Computed values

With r2SCAN, we obtain for HCdOCl (space group P6$_{3}$mc, no. 186) a unit-cell parameter a of 3.694 Å, a unit cell dimension c of 10.26 Å, a ρ$_{calc}$ of 4.515 g/cc, a mean distance to the closest neighbouring atom of 1.731 Å and an average distance d$_{avg}$ from Cd to the 3 nearest atoms of 2.279 Å. In experiments on it, a = 3.66 Å (Cd(OH)Cl type (C27)).
With rVV10, we obtain for a 2D slab of CrSe$_{2}$ (two layers, parallel, Se over Cr) a unit-cell parameter a of 3.491 Å, a mean distance to the closest neighbouring atom of 2.512 Å, a vertical distance between the top and bottom atoms of 9.102 Å and an interlayer separation d (center to center) of 6.103 Å.
With PBE+D3(BJ), we obtain for a 2D slab of Sb$_{2}$SeTe$_{2}$ (two layers, parallel, Se over a deeper Te) a unit-cell parameter a of 4.175 Å, a mean distance to the closest neighbouring atom of 2.952 Å, a vertical distance between the top and bottom atoms of 17.03 Å and an interlayer separation d (center to center) of 9.779 Å.
With PBE+D3(BJ), we obtain for a 2D slab of InBiPBr a unit-cell parameter a of 4.006 Å, a mean distance to the closest neighbouring atom of 2.824 Å and a vertical distance between the top and bottom atoms of 5.004 Å.
Calculations on NaLiSe$_{2}$ (space group P6$_{3}$/mmc, no. 194) with PBEsol yield a unit-cell parameter a of 4.462 Å, a unit cell dimension c of 10.01 Å, a ρ$_{calc}$ of 3.615 g/cc, a mean distance to the closest neighbouring atom of 2.679 Å and an average distance d$_{avg}$ from Na to the 6 nearest atoms of 2.862 Å.
With PBE, we obtain for In2GaSb3 (space group P3m1) a unit-cell parameter a of 4.596 Å, a unit cell dimension c of 11.27 Å, a ρ$_{calc}$ of 5.353 g/cc, a mean distance to the closest neighbouring atom of 2.782 Å and an average distance d$_{avg}$ from Ga to the 4 nearest atoms of 2.756 Å.
With PBE+D3(BJ), we obtain for a sheet of CdInAlS4 (two layers, parallel, S over S) a unit-cell parameter a of 3.832 Å, a mean distance to the closest neighbouring atom of 2.375 Å, a vertical distance between the top and bottom atoms of 22.73 Å and an interlayer separation d (center to center) of 13.23 Å.
Calculations on a sheet of SnSeTe (two layers, parallel, Te over Te) with PBE+D3(BJ) yield a unit-cell parameter a of 3.956 Å, a mean distance to the closest neighbouring atom of 2.827 Å, a vertical distance between the top and bottom atoms of 9.592 Å and an interlayer separation d (center to center) of 6.183 Å.
With PBE+D3(BJ), we obtain for a 2D slab of InGaSeTe (two layers, parallel, Te over In) a unit-cell parameter a of 4.058 Å, a mean distance to the closest neighbouring atom of 2.647 Å, a vertical distance between the top and bottom atoms of 13.51 Å and an interlayer separation d (center to center) of 8.316 Å.
Calculations on HfVRe (space group Imma) with PBEsol yield a unit-cell parameter a of 5.152 Å, a unit cell dimension b of 5.183 Å, a unit cell dimension c of 7.284 Å, a ρ$_{calc}$ of 14.19 g/cc, a mean distance to the closest neighbouring atom of 2.725 Å and an average distance d$_{avg}$ from Hf to the 16 nearest atoms of 3.060 Å.
With rev-vdW-DF2, we obtain for a 2D slab of MoTe$_{2}$ (two layers, parallel, Te over a hollow) a unit-cell parameter a of 3.534 Å, a mean distance to the closest neighbouring atom of 2.730 Å, a vertical distance between the top and bottom atoms of 10.67 Å and an interlayer separation d (center to center) of 7.044 Å.
Calculations on hcp Ir (space group P63/mmc) with PBE yield a unit-cell parameter a of 2.747 Å, a unit cell dimension c of 4.450 Å, a ρ$_{calc}$ of 21.95 g/cc, a mean distance to the closest neighbouring atom of 2.732 Å and an average distance d$_{avg}$ from Ir to the 12 nearest atoms of 2.740 Å. In the lab, Ir (fcc, Fm-3m) shows a density of 22420 kg/m³, or 22.42 g/cm³ (290 K).
With PBE+D3(BJ), we obtain for a 2D slab of TaS$_{2}$ (two layers, turned 180°, S over Ta) a unit-cell parameter a of 3.306 Å, a mean distance to the closest neighbouring atom of 2.470 Å, a vertical distance between the top and bottom atoms of 9.177 Å and an interlayer separation d (center to center) of 6.034 Å.
Calculations on a 2D slab of SnSe$_{2}$ with PBE+D3(BJ) yield a unit-cell parameter a of 3.825 Å, a mean distance to the closest neighbouring atom of 2.728 Å and a vertical distance between the top and bottom atoms of 3.203 Å.
Calculations on Sc$_{2}$GaN$_{3}$ (space group I4/mmm, no. 139) with PBEsol yield a unit-cell parameter a of 3.126 Å, a unit cell dimension c of 13.15 Å, a ρ$_{calc}$ of 5.210 g/cc, a mean distance to the closest neighbouring atom of 2.153 Å and an average distance d$_{avg}$ from Ga to the 6 nearest atoms of 2.193 Å.
Calculations on a 2D slab of InTe (two layers, turned 180°, Te over a hollow) with PBE+D3(BJ) yield a unit-cell parameter a of 4.305 Å, a mean distance to the closest neighbouring atom of 2.816 Å, a vertical distance between the top and bottom atoms of 14.18 Å and an interlayer separation d (center to center) of 8.594 Å.